{"compound": "tetragonal CrRhTiO₆", "space_group": "P4₂nm", "method": "r2SCAN+U", "Bader volume averaged over Cr sites [Å3]": 7.0, "Bader volume averaged over Rh sites [Å3]": 10.6, "Bader volume averaged over Ti sites [Å3]": 6.8, "Bader volume averaged over O sites [Å3]": 11.2}
{"compound": "orthorhombic Y₂Fe₂Rh₂IrB₄", "space_group": "Fmmm", "method": "r²SCAN", "Bader volume averaged over Y sites [Å3]": 14.7, "Bader volume averaged over Fe sites [Å3]": 12.1, "Bader volume averaged over Rh sites [Å3]": 17.2, "Bader volume averaged over Ir sites [Å3]": 21.0, "Bader volume averaged over B sites [Å3]": 9.2}